With DFT (LDA), we obtain for rhombohedral C2Ge3Si3Zr2 (space group R3m, no. 160) (remark: doubtful: it includes the strain energy of another functional's geometry) a formation energy of 0.2 eV atom⁻¹.
With SevenNet-0 (machine-learned potential), we obtain for monoclinic CHf3N2 (space group C2/m, no. 12) (C2/m-type order, 50% pairs of dissimilar atoms) a V/N of 12 Å3/atom.
Calculations on tetragonal Ge4PbS5 (space group I4/mmm, no. 139) with DFT (LDA) yield a V/N of 20 Å3/atom.
Calculations on monoclinic Ag2In4LiNaS8 (space group C2, no. 5) with DFT-r2SCAN yield a conduction-band effective mass of 0.22 m₀.
With PET-OMAD-S (machine-learned potential), we obtain for rhombohedral C2TiV (space group R-3m, no. 166) (+2% isotropic strain within the (11-20) plane) a V/N of 10 Å3/atom.
Calculations on rhombohedral MnO6Ti2Zn (space group R3, no. 146) (+2.25% shear, axes [1-100] and [11-20]) with PBEsol+U yield a maximum local spin moment of 4.595 Bohr magnetons.
Calculations on tetragonal NbO8Si2Y (space group I-4, no. 82) ((100) biaxial strain, ε∥ = +1.5%, ε⊥ = 0) with DFT-PBEsol yield a mean nearest-neighbor separation of 1.749 Å, a shortest Si–neighbor distance in the first coordination shell of 1.665 Å and a largest Si–ligand distance in the first coordination shell of 1.678 Å.
Calculations on In5Al2N7 (space group C2) with PET-OMat-S (machine-learned potential) yield a formation energy of -0.4 eV atom⁻¹.
Calculations on Si2GeO6 (space group C222) (+2% biaxial strain in the (100) plane, other dimensions held) with HSE06@PBE yield a theoretical smallest direct gap of 6.301 eV.
Calculations on tetragonal B2CuNaTe4 (space group I422, no. 97) with DFT-PBEsol yield a volumetric mass density of 6.040 g/cm^3, a mean nearest-neighbor separation of 2.453 Å, a lattice parameter along the a axis of 7.544 Å, a length of lattice vector c of 5.976 Å and an average Cu-site bond length (10 nearest neighbors) of 3.159 Å.
With PET-OMAD-S (machine-learned potential), we obtain for hexagonal CuS2Ta (space group P63mc, no. 186) (+3% isotropic strain within the (0001) plane) a V/N of 16 Å3/atom.
Calculations on InGaPAs (space group P3m1) (-1.2% biaxial strain in the (0001) plane) with revPBE (remark: doubtful: the gap is so narrow that the bands may be crossed or inverted) yield a theoretical smallest direct gap of 0.025 eV.
With DFT-PBE, we obtain for trigonal B5GaP6 (space group P31m, no. 157) an incompressibility of 142 GPa.
With DFT-PBE, we obtain for rhombohedral Pb4S3Se (space group R-3m, no. 166) (remark: without LO-TO splitting) a top zone-centre optical mode of 222 cm⁻¹.
With DFT-PBE, we obtain for tetragonal Ba2NbO6Sc (space group P4/mmm, no. 123) a volumetric mass density of 5.858 g/cm^3, a mean nearest-neighbor separation of 2.190 Å, a lattice parameter along the a axis of 4.146 Å, a length of lattice vector c of 8.386 Å and an average Ba-site bond length (4 nearest neighbors) of 2.838 Å.
With DFT (LDA), we obtain for orthorhombic MoTi (space group Cmmm, no. 65) (+2.25% shear, axes [100] and [010]) a density of states N(E) averaged over approximately EF ± 0.2 eV of 1.065 states/eV per atom, a mean carrier speed at the Fermi energy of 4.934 10⁵ m/s, a strain energy Es of 1.213 meV per atom and a shear stress σs of 1.106 GPa.